Calculated properties

[r2SCAN+rVV10] Ca5Au3 [I4/mcm]: enthalpy of formation = -0.7 eV per atom
[r2SCAN] InGaTeO6 [P321]: enthalpy of formation = -1.6 eV per atom
[r2SCAN] Al2IrO6 [P4_2/mnm]: enthalpy of formation = -2.1 eV per atom
[HSEsol] Ag2CdGeTe4 [I-4]: enthalpy of formation = -0.2 eV per atom
[PBEsol] Hf2PdSb3 [P-4m2]: enthalpy of formation = -0.5 eV per atom
[r2SCAN] Sc2Zn3 [Cmcm]: enthalpy of formation = -0.4 eV per atom
[r2SCAN+rVV10] CsAgSn3 [I4mm]: enthalpy of formation = -0.2 eV per atom
[r2SCAN] ZrGa4C4 [P-3m1]: enthalpy of formation = 0.1 eV per atom
[r2SCAN] CuGeAsS [Pmn2_1]: enthalpy of formation = -0.3 eV per atom
[r2SCAN] MoIr7 [Fm-3m]: enthalpy of formation = -0.1 eV per atom
[r2SCAN] Sr4Cu3Mn2O4S4 [Ibam]: enthalpy of formation = -1.9 eV per atom
[r2SCAN] double perovskite Sr2ZnIrO6 [P2_1/c]: enthalpy of formation = -2.0 eV per atom